Computed values

When an orthorhombic (Pca2_1) Hf0.5Zr0.5O2(001) ferroelectric capacitor with Mo(110) electrodes at zero bias (8 cation planes thick, ordered alloy, bcc Mo strained to fit the film, abrupt single-domain model, polarization counted from cubic fluorite, with Ti in place of all the outermost cations at its top interface, polarized toward the top interface) is calculated with r2SCAN+rVV10 (remark: not checked against measurements), the change in conduction band offset at the top electrode relative to the stoichiometric interface is 0.59 eV. We ran TASK on r2SCAN+rVV10 geometries on (0001)-oriented wurtzite Al0.67Sc0.33N between shorted (110)-oriented molybdenum electrodes (8 cation planes thick, ordered alloy with zigzag chains of the rarer cation, bcc Mo strained to fit the film, abrupt single-domain model, with 1 N added for each outermost cation at its top interface, polarized away from the top interface) (remark: not checked against measurements; an electrode reconstructed) and found that its change in conduction band offset at the top electrode relative to the stoichiometric interface is 1.22 eV. When a (001)-oriented SrRuO3/P4mm-BaTiO3/SrRuO3 heterostructure with SrO-terminated electrodes under short-circuit boundary conditions (17 cation planes thick, ending in TiO2, cubic perovskite SrRuO3 strained to fit the film, abrupt single-domain model, with Al in place of all the outermost cations at its top interface, polarized toward the top interface) is calculated with LDA on r2SCAN+rVV10 geometries (remark: not checked against measurements; sensitive to spin), the change in conduction band offset at the top electrode relative to the stoichiometric interface is 0.77 eV. We ran PBEsol on r2SCAN+rVV10 geometries on a shorted capacitor of polar (Pca21) Hf0.5Zr0.5O2 (111) between Ru(0001) electrodes (6 cation planes thick, ordered alloy, hcp Ru strained to fit the film, abrupt single-domain model, polarization counted from cubic fluorite, with 1/2 O removed for each outermost cation at its top interface, polarized away from the top interface) (remark: not checked against measurements) and found that its change in conduction band offset at the top electrode relative to the stoichiometric interface is -0.20 eV. When a shorted capacitor of tetragonal (P4mm) PbTiO3 (001) between Pt(001) electrodes (17 cation planes thick, ending in PbO, fcc Pt strained to fit the film, abrupt single-domain model, with Sr in place of all the outermost cations at its top interface, polarized away from the top interface) is calculated with PBEsol on r2SCAN+rVV10 geometries (remark: not checked against measurements), the change in conduction band offset at the top electrode relative to the stoichiometric interface is 0.23 eV. When an orthorhombic (Pca2_1) Hf0.5Zr0.5O2(001) ferroelectric capacitor with W(110) electrodes at zero bias (8 cation planes thick, ordered alloy, bcc W strained to fit the film, abrupt single-domain model, polarization counted from cubic fluorite, with 1/2 O removed and 1/2 N added for each outermost cation at its top interface, polarized away from the top interface) is calculated with LDA on r2SCAN+rVV10 geometries (remark: not checked against measurements), the change in conduction band offset at the top electrode relative to the stoichiometric interface is 0.03 eV. We ran RPBE on r2SCAN+rVV10 geometries on a shorted capacitor of tetragonal (P4mm) PbTiO3 (001) between RuO2-ended SrRuO3(001) electrodes (17 cation planes thick, ending in PbO, cubic perovskite SrRuO3 strained to fit the film, abrupt single-domain model, with Ba in place of all the outermost cations at its top interface, polarized away from the top interface) (remark: not checked against measurements; sensitive to spin; a band edge is near the Fermi level in r2SCAN+rVV10, so carriers may spill into the film; a band edge is near the Fermi level in r2SCAN+rVV10, so carriers may spill into the film in the reference capacitor) and found that its change in conduction band offset at the top electrode relative to the stoichiometric interface is 0.21 eV. We ran RPBE on r2SCAN+rVV10 geometries on an orthorhombic (Pca2_1) Hf0.5Zr0.5O2(001) ferroelectric capacitor with Ti-terminated TiN(111) electrodes at zero bias (film: 8 cation layers of ordered alloy, electrodes: rock-salt TiN strained to film, model: abrupt and single-domain, P reference: cubic fluorite, top interface: 1/2 O added per outermost cation, P direction: toward top) (remark: not checked against measurements; the reference film became distorted at an interface) and found that its change in conduction band offset at the top electrode relative to the stoichiometric interface is -0.06 eV. We ran RPBE on r2SCAN+rVV10 geometries on a shorted capacitor of wurtzite Al0.67Sc0.33N (0001) between Al(111) electrodes (8 cation planes thick, ordered alloy with zigzag chains of the rarer cation, fcc Al strained to fit the film, abrupt single-domain model, with 1 N removed and 1 O added for each outermost cation at its top interface, polarized away from the top interface) (remark: not checked against measurements; an electrode reconstructed in the reference capacitor) and found that its change in conduction band offset at the top electrode relative to the stoichiometric interface is -0.32 eV. We ran LDA on r2SCAN+rVV10 geometries on (0001)-oriented wurtzite Al0.67Sc0.33N between shorted (111)-oriented platinum electrodes (8 cation planes thick, ordered alloy with zigzag chains of the rarer cation, fcc Pt strained to fit the film, abrupt single-domain model, with 2/3 N added for each outermost cation at its top interface, polarized toward the top interface) (remark: not checked against measurements) and found that its change in conduction band offset at the top electrode relative to the stoichiometric interface is 0.00 eV.